Formula	Symmetry	System	Theory	Lowest optical phonon frequency at Γ (imaginary shown as negative) [1/cm]
2H-SiGe	-	-4.5% axial strain in the [112̄0] direction	PW91	68.20
ferroelectric LiTaO₃	R3c, #161	biaxial ε∥ = +1.5%, (0001) plane	PBEsol	134.4
Cd₂SSe	P3m1, #156	-	Stillinger-Weber (force field)	84.74
HgZnS₂	P3m1, #156	-	PBEsol	36.80
α-NiS	P63/mmc	+1.2% biaxial strain in the (11-20) plane	PBEsol	85.36
CuAu-type GaInAs₂	-	biaxial ε∥ = +1%, (001) plane	PBE	60.47
Zn₂SeTe	P3m1, #156	-	PBE	44.86
CdZnGa₄O₈	F4̄3m, #216	-	GFN1-xTB (tight binding)	72.61
Ag3Zn	Pm-3m	on the lattice of Pt3Zn	rev-vdW-DF2	127.0
Fe₄CoNi₃	P4mm, #99	-	MEAM (force field)	65.41
GeSi₃	P4̄m2, #115	biaxial ε∥ = -1.5%, (100) plane	PBE	115.9
Fe₄Ni	R3̄m, #166	-	EAM (force field)	192.9
Ag₂GaAlS₄	I4̄, #82	-	MACE-MPA-0 (machine-learned potential)	40.11
half-Heusler LuNiSb	F-43m	-	LDA	167.3
B2 ScAl	Pm-3m	-1% biaxial strain in the (001) plane	optB88-vdW	266.5
BaSrTi₂O₆	Fm3̄m, #225	-	rigid-ion Morse (force field)	131.5
Li4PbSe2I2	P4/mmm	-	PBE	14.16
TiV	Cmmm, #65	in the unit cell of TiNb	SevenNet-l3i5 (machine-learned potential)	73.13
Cd₂TeS	P4/mmm, #123	-	PBEsol	-56.48
K2S	Fm-3m	-	PBEsol+D3(BJ)	139.6
PbSrHfSnO₆	P4/mmm, #123	-	SevenNet-0 (machine-learned potential)	-91.45
CsAu3O2	P-3m1	on the lattice of CsAg3O2	PET-MAD-S 1.6 (machine-learned potential)	40.11
ScHO2	Cmc21	at 4 GPa	rev-vdW-DF2	171.2
CdZnSeTe	P3m1, #156	biaxial ε∥ = +0.5%, (0001) plane	Stillinger-Weber (force field)	68.97